First-principles data

Within PBE0@PBE, Mg2CdPAs [P3m1, trigonal] (+2.4% biaxial strain in the (0001) plane) is found to have a computed VBM–CBM gap of 1.34 eV.

scheelite SrWO4 [I41/a] (at 10 GPa) was studied in GW (G0W0@PBEsol), where its computed VBM–CBM gap equals 6.59 eV.

SnCdO2 [P4mm, tetragonal] (on the lattice of SnMgO2) was studied in HSE06@PBE, where its computed VBM–CBM gap equals 0.97 eV.

Within GGA-PBE, cubic RbZnF3 is found to have a computed VBM–CBM gap of 3.70 eV.

Within HSE06, TiSiO4 [F-43m] (at 6 GPa) is found to have a computed VBM–CBM gap of 6.22 eV.

ordered Sn0.5Si0.5O2 [P21/c, monoclinic] was studied in PBE0@PBE, where its computed VBM–CBM gap equals 4.72 eV.

Within r²SCAN, Sr2TiN2Br2 [I4/mmm, tetragonal] (at 5 GPa) is found to have a computed VBM–CBM gap of 0.43 eV.

ordered Ga0.5Al0.5N [P3m1, trigonal] (-1.5% biaxial strain in the (11-20) plane) was studied in r²SCAN, where its computed VBM–CBM gap equals 3.49 eV.